Task: estimate the LAK on r2SCAN geometries result for a Ga atom (neighbours O at 1.84, 1.90 and 1.91 Å; nearest metal Zn at 2.74 Å; 1.82 Å from the defect) with the most spin in its sphere at an O vacancy (charge +1; the missing O was bonded to 2 Ga and 1 Zn; nearest metals Zn at 1.5 Å, Ga at 1.8 Å, Ga at 3.0 Å, Ga at 3.1 Å and Ga at 3.3 Å) in gallium zinc oxide (amorphous, 1 Ga per 1 Zn) (remark: not checked against measurements; a learned potential made the glass; the isotropic part lacks core polarization; this form is never the stable one in HSE06).
Answer: ⁶⁹Ga isotropic hyperfine coupling constant 2291 MHz, smallest-magnitude principal value of the ⁶⁹Ga hyperfine tensor 2223 MHz, intermediate-magnitude principal value of the ⁶⁹Ga hyperfine tensor 2225 MHz and ⁶⁹Ga hyperfine coupling A$_{zz}$ (largest-magnitude principal value) 2426 MHz

Q: What does LAK on r2SCAN geometries give for a Ga atom (neighbours O at 1.89, 1.93, 1.99, 2.03, 2.05 and 2.11 Å; nearest metal Ga at 2.86 Å; 4.51 Å from the defect) at an O vacancy (charge +1; the missing O was bonded to 2 Ga and 1 Zn; nearest metals Ga at 1.7 Å, Ga at 1.8 Å, Zn at 2.0 Å, In at 3.7 Å and Zn at 3.8 Å) in amorphous InGaZnO4 (remark: not checked against measurements; a learned potential made the glass; the isotropic part lacks core polarization; this form is never the stable one in HSE06)?
A: The ⁶⁹Ga isotropic hyperfine coupling constant is 36.2 MHz, the smallest-magnitude principal value of the ⁶⁹Ga hyperfine tensor is 34.7 MHz, the intermediate-magnitude principal value of the ⁶⁹Ga hyperfine tensor is 34.8 MHz and the ⁶⁹Ga hyperfine coupling A$_{zz}$ (largest-magnitude principal value) is 39.1 MHz.

Task: estimate the HSE06 on r2SCAN geometries result for a Ga atom (neighbours O at 1.81, 1.86, 1.93 and 1.98 Å; nearest metal Ga at 2.94 Å; 4.92 Å from the defect) at an O vacancy (charge +1; the missing O was bonded to 3 Ga; nearest metals Ga at 1.8 Å, Ga at 1.8 Å, Ga at 1.9 Å, Ga at 3.4 Å and Ga at 3.5 Å) in non-crystalline Ga$_{2}$O$_{3}$ (remark: not checked against measurements; a learned potential made the glass; this method's Ga and In couplings were 30 to 70% too small in two measured radicals; the isotropic part lacks core polarization; this form is never the stable one in HSE06).
Answer: ⁶⁹Ga isotropic hyperfine coupling constant 35.0 MHz, smallest-magnitude principal value of the ⁶⁹Ga hyperfine tensor 32.9 MHz, intermediate-magnitude principal value of the ⁶⁹Ga hyperfine tensor 33.1 MHz and ⁶⁹Ga hyperfine coupling A$_{zz}$ (largest-magnitude principal value) 39.2 MHz

Task: estimate the LAK on r2SCAN geometries result for a Ga atom (neighbours O at 1.81, 1.88, 1.88 and 1.91 Å; nearest metal Ga at 3.08 Å; 4.9 Å from the defect) at an O vacancy (charge +1; the missing O was bonded to 3 Ga; nearest metals Ga at 1.7 Å, Ga at 1.9 Å, Ga at 2.6 Å, Zn at 3.4 Å and Ga at 3.4 Å) in amorphous multicomponent oxide with In, Ga and Zn cations in a mole ratio of 1:4:1 (remark: not checked against measurements; a learned potential made the glass; the isotropic part lacks core polarization; this form is never the stable one in HSE06).
Answer: ⁶⁹Ga isotropic hyperfine coupling constant 21.0 MHz, smallest-magnitude principal value of the ⁶⁹Ga hyperfine tensor 19.6 MHz, intermediate-magnitude principal value of the ⁶⁹Ga hyperfine tensor 19.9 MHz and ⁶⁹Ga hyperfine coupling A$_{zz}$ (largest-magnitude principal value) 23.6 MHz

Q: What does LAK on r2SCAN geometries give for a Ga atom (neighbours O at 1.83, 1.86, 1.87, 1.94 and 2.13 Å; nearest metal Ga at 2.91 Å; 5.11 Å from the defect) at an O vacancy (charge +1; the missing O was bonded to 3 Ga; nearest metals Ga at 1.9 Å, Ga at 2.1 Å, Ga at 2.4 Å, Ga at 2.4 Å and Ga at 3.2 Å) in gallium zinc oxide (amorphous, 5 Ga per 1 Zn) (remark: not checked against measurements; a learned potential made the glass; the isotropic part lacks core polarization; this form is never the stable one in HSE06)?
A: The ⁶⁹Ga isotropic hyperfine coupling constant is 31.6 MHz, the smallest-magnitude principal value of the ⁶⁹Ga hyperfine tensor is 29.9 MHz, the intermediate-magnitude principal value of the ⁶⁹Ga hyperfine tensor is 30.3 MHz and the ⁶⁹Ga hyperfine coupling A$_{zz}$ (largest-magnitude principal value) is 34.6 MHz.

Task: estimate the HSE06 on r2SCAN geometries result for a Ga atom (neighbours O at 1.83, 1.85, 1.85 and 1.88 Å; nearest metal Ga at 2.81 Å; 2.61 Å from the defect) at interstitial H (charge 0; as H on metal; nearest metals Zn at 1.8 Å, Ga at 2.4 Å, Ga at 2.6 Å, Ga at 3.1 Å and Ga at 3.3 Å) in amorphous multicomponent oxide with In, Ga and Zn cations in a mole ratio of 1:3:2 (remark: a learned potential made the glass; this method's Ga and In couplings were 30 to 70% too small in two measured radicals; the isotropic part lacks core polarization; this form is never the stable one in HSE06).
Answer: ⁶⁹Ga isotropic hyperfine coupling constant -23.7 MHz, smallest-magnitude principal value of the ⁶⁹Ga hyperfine tensor -22.7 MHz, intermediate-magnitude principal value of the ⁶⁹Ga hyperfine tensor -23.8 MHz and ⁶⁹Ga hyperfine coupling A$_{zz}$ (largest-magnitude principal value) -24.6 MHz

Q: What does LAK on r2SCAN geometries give for a Ga atom (neighbours O at 1.83, 1.93, 1.93 and 2.21 Å; H at 1.61 Å; nearest metal Ga at 3.03 Å; 1.61 Å from the defect) at an O vacancy holding one H (charge 0; as H on metal; the missing O was bonded to 1 In and 3 Ga; nearest metals Ga at 2.1 Å, In at 2.1 Å, Ga at 2.3 Å, Ga at 2.4 Å and Ga at 3.3 Å) in amorphous In-Ga oxide (In:Ga = 1:2) (remark: not checked against measurements; a learned potential made the glass; the isotropic part lacks core polarization; this form is never the stable one in HSE06)?
A: The ⁶⁹Ga isotropic hyperfine coupling constant is 743 MHz, the smallest-magnitude principal value of the ⁶⁹Ga hyperfine tensor is 717 MHz, the intermediate-magnitude principal value of the ⁶⁹Ga hyperfine tensor is 718 MHz and the ⁶⁹Ga hyperfine coupling A$_{zz}$ (largest-magnitude principal value) is 794 MHz.

Task: estimate the HSE06 on r2SCAN geometries result for a Ga atom (neighbours O at 1.84, 1.88 and 1.88 Å; nearest metal Ga at 2.80 Å; 1.82 Å from the defect) with the most spin in its sphere at an O vacancy (charge +1; the missing O was bonded to 1 In and 2 Ga; nearest metals Ga at 1.8 Å, Ga at 2.0 Å, In at 2.1 Å, Ga at 3.6 Å and Ga at 3.6 Å) in indium gallium oxide (amorphous, 1 In per 5 Ga) (remark: not checked against measurements; a learned potential made the glass; this method's Ga and In couplings were 30 to 70% too small in two measured radicals; the isotropic part lacks core polarization; this form is never the stable one in HSE06).
Answer: ⁶⁹Ga isotropic hyperfine coupling constant 1821 MHz, smallest-magnitude principal value of the ⁶⁹Ga hyperfine tensor 1756 MHz, intermediate-magnitude principal value of the ⁶⁹Ga hyperfine tensor 1758 MHz and ⁶⁹Ga hyperfine coupling A$_{zz}$ (largest-magnitude principal value) 1950 MHz

Task: estimate the HSE06 on r2SCAN geometries result for a Ga atom (neighbours O at 1.83, 1.88 and 1.90 Å; H at 1.84 Å; nearest metal Ga at 2.75 Å; 1.64 Å from the defect) at an O vacancy holding one H (charge 0; as H on metal; the missing O was bonded to 3 Ga; nearest metals Ga at 1.6 Å, Ga at 1.9 Å, Ga at 2.1 Å, Ga at 3.6 Å and Ga at 3.6 Å) in amorphous Ga-Zn oxide (Ga:Zn = 2:1) (remark: not checked against measurements; a learned potential made the glass; this method's Ga and In couplings were 30 to 70% too small in two measured radicals; the isotropic part lacks core polarization; this form is never the stable one in HSE06).
Answer: ⁶⁹Ga isotropic hyperfine coupling constant 1031 MHz, smallest-magnitude principal value of the ⁶⁹Ga hyperfine tensor 989 MHz, intermediate-magnitude principal value of the ⁶⁹Ga hyperfine tensor 993 MHz and ⁶⁹Ga hyperfine coupling A$_{zz}$ (largest-magnitude principal value) 1112 MHz

Q: What does LAK on r2SCAN geometries give for a Ga atom (neighbours O at 1.87, 1.88 and 1.91 Å; nearest metal Ga at 3.19 Å; 1.82 Å from the defect) with the most spin in its sphere at an O vacancy (charge +1; the missing O was bonded to 3 In and 1 Ga; nearest metals Ga at 1.8 Å, In at 2.3 Å, In at 2.6 Å, In at 2.7 Å and Ga at 3.6 Å) in amorphous In-Ga oxide (In:Ga = 1:1) (remark: not checked against measurements; a learned potential made the glass; the isotropic part lacks core polarization; this form is never the stable one in HSE06)?
A: The ⁶⁹Ga isotropic hyperfine coupling constant is 2450 MHz, the smallest-magnitude principal value of the ⁶⁹Ga hyperfine tensor is 2380 MHz, the intermediate-magnitude principal value of the ⁶⁹Ga hyperfine tensor is 2382 MHz and the ⁶⁹Ga hyperfine coupling A$_{zz}$ (largest-magnitude principal value) is 2587 MHz.